Formula; System; Method; Shortest Al–Ru bond length [Å]; max. Al-Ru bond distance [Å]; Al-Al bond length (min) [Å]; Maximum Al–Al bond length [Å]; Al(surface)-N(adsorbate) bond distance [Å]
clean RuAl(110) surface; "surface Al atom (bonded to 6 Ru and 4 Al, and to N of the adsorbate; level with the adsorbate-free surface's top heavy atom) beside intact adsorbed pyrrole, θ = 1.00 nm⁻²"; r2SCAN+rVV10; 2.57; 2.66; 2.95; 3.00; 2.03